DFT results

RuN₂ in Pnnm, #58 | r²SCAN | density: 7.96 g/cm³ | formation energy with respect to competing phases: 270 meV/atom | cohesion energy: 5.03 eV/atom | DOS at the Fermi level: 0.34 per eV per atom
Pb₂TlO₂I in P2₁/m, #11 | r2SCAN+rVV10 | density: 8.34 g/cm³ | formation energy with respect to competing phases: 10 meV/atom | cohesion energy: 3.70 eV/atom